First-principles data

Calculations on a monoclinic Co₅NiAl₆(100) slab [P2/m] (t_film = 6.0 Å) with HSE (remark: doubtful: it includes the strain energy of another functional's geometry) yield a surface energy of 2.37 J/m².